- PbYbF6 (lead ytterbium fluoride) (space group C2/m, #12): r2SCAN site-projected magnetic moment of Yb 0.95 μ_B
- NbTeSe (space group R3m): r2SCAN+rVV10 real part of the dielectric function at 633 nm 13, imaginary relative permittivity (2nk) at 633 nm 7.4
- BrGaSe (space group Pmn2_1, #31): r2SCAN+rVV10 average Bader volume of Ga 14.0 Å^3, average Bader volume of Se 31.0 Å^3, average Bader volume of Br 37.0 Å^3
- LaCoSeO6 (space group P312): r2SCAN+U 11 component of the elastic stiffness tensor in Voigt notation 294 GPa, 12 component of the elastic stiffness tensor in Voigt notation 135 GPa, 13 component of the elastic stiffness tensor in Voigt notation 105 GPa, 33 component of the elastic stiffness tensor in Voigt notation 238 GPa, 44 component of the elastic stiffness tensor in Voigt notation 63.5 GPa, 15 component of the elastic stiffness tensor in Voigt notation -30.5 GPa
- KCeVO5 (potassium cerium vanadium oxide) (space group C2/c, #15): HSE06 calculated energy gap 3.93 eV
- C16H20N2O6 (space group P-1, #2): r2SCAN+rVV10 minimum hydrogen–oxygen bond distance d_min 1.02 Å, minimum carbon–hydrogen bond distance d_min 1.08 Å, minimum carbon–oxygen bond distance d_min 1.22 Å, minimum oxygen–nitrogen bond distance d_min 1.32 Å, shortest C–C bond length 1.37 Å
- intermetallic CoGa2Al6 (space group P-62m, #189): r2SCAN modulus of rigidity 43.0 GPa, Young's modulus E 111 GPa, transverse contraction ratio 0.29, crystallographic density Dx 4.25 g/cm3, hydrostatic bulk modulus 83.1 GPa, AU 0.66
- CrS3Sb (space group Pnma, #62): r2SCAN+rVV10 average chromium spin moment with its induced spin polarisation included 3 μ_B